{"formula": "MgIr5", "sg": "R32", "xc": "DFT (r2SCAN)", "shortest Ir–Ir bond length [Å]": 2.66, "NN Mg–Ir separation [Å]": 2.71}
{"formula": "KCuPO4", "sg": "Pbca", "xc": "r2SCAN+U", "NN P–O separation [Å]": 1.50, "NN Cu–O separation [Å]": 1.92, "NN K–O separation [Å]": 2.63}
{"formula": "LaY2", "sg": "P-3m1", "xc": "DFT (r2SCAN)", "shortest Y–Y bond length [Å]": 3.64, "shortest La–La bond length [Å]": 3.66}
{"formula": "Sc7GaS5", "sg": "Cmcm", "xc": "DFT (r2SCAN)", "NN Sc–S separation [Å]": 2.52, "NN Sc–Ga separation [Å]": 2.77}
{"formula": "LiIrCl6", "sg": "C2", "xc": "r2SCAN+rVV10", "NN Ir–Cl separation [Å]": 2.30, "NN Li–Cl separation [Å]": 2.45}
{"formula": "La3PI3", "sg": "I4_132", "xc": "r2SCAN+rVV10", "NN La–P separation [Å]": 2.91, "NN La–I separation [Å]": 3.28}
{"formula": "CaCu3(P2O7)2", "sg": "P2_1/c", "xc": "DFT (r2SCAN)", "NN P–O separation [Å]": 1.51, "NN Cu–O separation [Å]": 1.94, "NN Ca–O separation [Å]": 2.36}
{"formula": "Au3Sb2Te2", "sg": "P-1", "xc": "r2SCAN+rVV10", "NN Au–Sb separation [Å]": 2.68, "NN Au–Te separation [Å]": 2.73}